Q: What does HSE06 give for Pb substituting for In (site 1 of 2) in GaInPAs (P2, monoclinic) (1/6 substitution)?
A: The calculated maximum bandgap in the neighbourhood of the Fermi energy is 0.427 eV and the calculated E_gap (HOMO-LUMO) is 0.000 eV.

Q: What does PBEsol give for CaFe3O4 (Pm-3m)?
A: The Hill-averaged Poisson ratio is 0.335, the aggregate compressional wave velocity VP is 6.971 km/s, the speed of sound (shear waves, polycrystal) is 3.474 km/s and the ΘD (elastic) is 530.5 K.

Task: estimate the HSEsol result for a sheet of HfZr2S6 (P-31m) (3 layers).
Answer: calculated VBM–CBM gap 1.9 eV

Task: estimate the r²SCAN0 result for Rh substituting for Be in zinc blende BeS (1/27 substitution).
Answer: calculated E_gap (HOMO-LUMO) 2.820 eV, total spin magnetic moment of the cell 3 μ_B and maximum spin magnetic moment on a single atom 1.840 μ_B

Q: What does LDA give for Na substituting for Sr in SrY2O4 (I41/amd) (1 in 4) (remark: doubtful: the moment doesn't fit the electron count, so bands are partly filled on this k-mesh)?
A: The total spin magnetic moment of the cell is 0.849 μ_B and the maximum spin magnetic moment on a single atom is 0.055 μ_B.

Task: estimate the PET-OMat-S (machine-learned potential) result for Al6NiCu3Pt6 (I4mm, tetragonal).
Answer: volume 14 Å³/atom

Task: estimate the r²SCAN+SOC result for a neutral missing Sn atom (site 1 of 3) in Sn5TeSe5 (P-1, triclinic) (33-atom supercell).
Answer: near-Fermi-level density of states (DOS, window half-width ≈ 0.4 eV) 0.411 states/eV per atom

Task: estimate the PBEsol result for PdCaO3 (P6_322, hexagonal).
Answer: calculated VBM–CBM gap 1.6 eV

Q: What does MS-PBEl give for a Pt3Fe2(010) slab (Fdd2, orthorhombic) (9.7 Å slab) (remark: doubtful: the cells may differ in a second way, such as a distortion that only some of them made, so their differences needn't come from the stated change)?
A: The magnetic moment per atom is 1.5 μB per atom.

Q: What does PET-OMat-S (machine-learned potential) give for GeSi13 (Cm, monoclinic)?
A: The B0 is 85 GPa.

Q: What does WC give for the (010) surface of Rh2B (Pnma) (3.8 Å film)?
A: The near-Fermi-level density of states (DOS, window half-width ≈ 0.2 eV) is 1.436 states/eV per atom.

Q: What does r2SCAN give for Ag6ZnSn2 (Immm)?
A: The near-Fermi-level density of states (DOS, window half-width ≈ 0.4 eV) is 0.318 states/eV per atom.

Task: estimate the HISS result for a thin film exposing the (100) face of CuLi5O4 (film thickness ~10 Å, plane indexed on the ordered lattice, Na replacing the outermost Li atoms).
Answer: calculated VBM–CBM gap 2.6 eV

Task: estimate the r2SCAN result for Se substituting for S in Sc3MgS (Pm-3m, cubic) (25% Se-doped).
Answer: cell length a 4.910 Å, average nearest-neighbor distance at the 6-coordinate dopant site 2.514 Å and relative variation of the volume per atom 2.449 %

Q: What does PET-OMat-S (machine-learned potential) give for SnIn2Se3 (P2_1/m, monoclinic)?
A: The VRH shear modulus G is 6.51 GPa, the Young's modulus (Voigt–Reuss–Hill average) is 16.32 GPa and the Hill-averaged Poisson ratio is 0.253.

Task: estimate the r²SCAN+rVV10 result for Pd substituting for Ni in NiRh2Ti (P4/mmm, tetragonal) (1/8 substitution).
Answer: near-Fermi-level density of states (DOS, window half-width ≈ 0.4 eV) 0.823 states/eV per atom